According to GW (G₀W₀@r2SCAN), CoSr$_{2}$LiN$_{2}$ (space group P4$_{2}$/mnm, #136) has a calculated direct band gap of 0.61 eV, a calculated fundamental gap including spin–orbit effects of 0.61 eV, a magnitude of the valence-band-edge exchange splitting of 0.50 eV, an absolute energy difference between the majority- and minority-spin CBMs of 0.07 eV, a quasiparticle weight at the valence band maximum of 0.60 and a quasi-particle pole strength at the conduction band bottom of 0.76.
According to r2SCAN shifted to the HSE06 gap+SOC, anti-Ruddlesden–Popper Bi$_{2}$Ca$_{4}$O has a calculated onset energy in excess of the band gap E$_{g}$ of 0.34 eV, a photon energy at which the direct absorption coefficient reaches 10 μm⁻¹ of 1.91 eV, a direct contribution to the absorption coefficient at 589 nm of 13 per μm and an ideal solar cell efficiency η (thickness L = 0.5 μm, direct absorption) of 20.6 %.
At the r2SCAN shifted to the HSE06 gap level, K2Ag4S3 (space group C2/m) shows a calculated onset energy in excess of the band gap E$_{g}$ of 0.03 eV, a photon energy at which the direct absorption coefficient reaches 10 μm⁻¹ of 2.16 eV, a direct contribution to the absorption coefficient at 589 nm of 9.2 per μm and an ideal solar cell efficiency η (thickness L = 0.5 μm, direct absorption) of 26.1 %.
According to DFT (r2SCAN), WTl$_{3}$O$_{3}$F$_{3}$ (space group R3, #146) has an energy separation between the two highest valence bands of 0.54 eV.
At the r2SCAN+U level, Np$_{2}$LaRb$_{3}$O$_{9}$ (space group P$\bar{3}$m1, #164) shows a formation enthalpy of -2.89 eV/atom.
According to hybrid DFT (HSE06), ZnBaAs$_{2}$O$_{7}$ (space group P2$_{1}$/c, #14) has a calculated band gap of 5.13 eV.
At the DFT (r2SCAN) level, ZnRhSrGe$_{2}$ (space group I$\bar{4}$m2, #119) shows a Rh 4d orbital occupancy per atom of 8.5, a barycentre of the filled part of the Rh 4d band referenced to the Fermi energy of -2.39 eV, a Zn 3d orbital occupancy per atom of 9.9, a barycentre of the filled part of the Zn 3d band referenced to the Fermi energy of -7.66 eV, a Ge 4s orbital occupancy per atom of 1.6 and a barycentre of the filled part of the Ge 4s band referenced to the Fermi energy of -8.91 eV.
According to r2SCAN shifted to the HSE06 gap, IrPm$_{2}$LiO$_{6}$ (space group P2$_{1}$/c, #14) (remark: 4f levels left out) has a calculated onset energy in excess of the band gap E$_{g}$ of 0.07 eV, a photon energy at which the direct absorption coefficient reaches 10 μm⁻¹ of 1.67 eV, a direct contribution to the absorption coefficient at 589 nm of 17 per μm and an ideal solar cell efficiency η (thickness L = 0.5 μm, direct absorption) of 27.2 %.
According to DFT (r2SCAN), Bi$_{3}$Pd$_{4}$Sr$_{2}$ (space group Cmce, #64) has a formation enthalpy of -0.61 eV/atom.
According to DFT (r2SCAN), Ni$_{6}$YGe$_{4}$ (space group P$\bar{6}$m2, #187) has an interband ε$_{2}$ at 3 eV of 13 and an interband ε$_{2}$ at 5 eV of 10.
At the DFT (r2SCAN) level, AlGaPt$_{2}$La (space group I$\bar{4}$m2, #119) shows a La 5d orbital occupancy per atom of 2.0, a barycentre of the filled part of the La 5d band referenced to the Fermi energy of -2.74 eV, a La 4f orbital occupancy per atom of 0.2, a barycentre of the filled part of the La 4f band referenced to the Fermi energy of -2.03 eV, a Pt 5d orbital occupancy per atom of 9.0 and a barycentre of the filled part of the Pt 5d band referenced to the Fermi energy of -3.74 eV.
According to DFT (r2SCAN), Sn$_{2}$RhMg$_{6}$ (space group P$\bar{6}$2m, #189) has a bulk modulus B of 54 GPa.